Calculated properties

Q: What does PBEsol on r2SCAN geometries give for nickel diffusing by the vacancy mechanism in hexagonal MoP [P-6m2] (occupying the Mo lattice site, associated with a missing Mo atom) (remark: the same calculation in r2SCAN missed its lab check)?
A: The activation energy of diffusion at a fixed vacancy concentration is 3.73 eV.

Q: What does ωB97M-V//ωB97X-D3(BJ) give for the gas-phase dissociation VH(vinyl)3⁺ (rearranged) → V(vinyl)3 + H⁺ (remark: not checked against measurements; unsure, as CCSD(T) disagrees)?
A: The fragmentation energy at 0 K is 11.20 eV.

Task: estimate the r2SCAN+rVV10 result for the reaction Cu(SMe2)2* + Cl* → Cu vacancy + CuCl(SMe2)2(g) at a top Cu atom (originally bonded to 3 Cl) on CuCl(110) facet (surface unit cell of 1.60 nm²) (remark: not checked against measurements; the whole slab distorted, so it may not be the real surface).
Answer: etch product desorption energy 2.33 eV

Task: estimate the r2SCAN with a full core hole result for an O atom (neighbours Zn at 2.05 Å (which has 5 O), In at 2.09 Å (6 O), Zn at 2.10 Å (5 O), In at 2.13 Å (6 O)) in a-InZnO (In:Zn = 2:1) (sample 1, generated by quenching, no defect introduced, smeared by 1 eV, energy axis anchored to the peak position measured for ZnO) (remark: not checked against measurements; a learned potential made the glass).
Answer: oxygen K-edge photoabsorption cross section at peak 1 of 3 1.04 Mb, X-ray absorption cross-section σ at the 2nd of 3 O K-edge peaks 0.81 Mb and O K-edge NEXAFS cross section at the 3rd of 3 maxima 0.70 Mb

Task: estimate the HSE06 on r2SCAN geometries result for a Ga atom (bonded to 4 O; 2.65 Å from the defect) at interstitial H (charge -1; as a hydroxyl; nearest metals Ga at 2.3 Å, Ga at 2.5 Å, Ga at 2.6 Å, Ga at 2.7 Å and Ga at 2.9 Å) in a-InGaO (In:Ga = 1:5) (remark: such values missed their lab check; a learned potential made the glass; metals trap two of the electrons, and in HSE06 such forms are almost never as stable as charge +1; includes a lasting rearrangement of the glass).
Answer: ⁷¹Ga quadrupole coupling constant (C_Q) 17.5 MHz

Q: What does PBEsol on rescaled r2SCAN geometries give for an extra H atom in amorphous Ta50C25N25 (in one cell, at the highest saddle of the easiest endless path, with nearby atoms Ta 1.74, Ta 1.75, N 1.89, Ta 2.06 Å away, without zero-point energy) (remark: not checked against measurements; for H in metallic glasses such barriers are mostly above the measured ones; a learned potential made the glass)?
A: The activation energy for permeation per atom relative to H2 gas is 0.84 eV and the Ea,diff is 1.46 eV.

Task: estimate the r2SCAN meta-GGA result for H at an interstitial site in amorphous In-Ga-Mg oxide (In:Ga:Mg = 1:1:1 at. ratio) (mean value over the sites) (remark: a learned potential made the glass; not checked against measurements).
Answer: lowest single-step proton hopping barrier between O atoms, charge state +1 0.70 eV

Task: estimate the harmonic transition-state theory on r2SCAN+rVV10//rev-vdW-DF2 result for the elementary step Mo((CH3)3CN)2(N(CH3)2)2(ads) → Mo((CH3)3CN)2(N(CH3)2)(ads) + N(CH3)2(ads) on CO-precovered Mo(110) (9.1 CO nm⁻²) (1.75 nm² surface supercell) (remark: the same calculation in rev-vdW-DF2 missed its lab check on clean surfaces' barriers; any barrier to entering the layer is left out; may be too fast, as any rise to the separated fragments isn't counted).
Answer: log10(reaction probability per collision from the gas) at 300 °C, site blocking by the layer ignored 0.0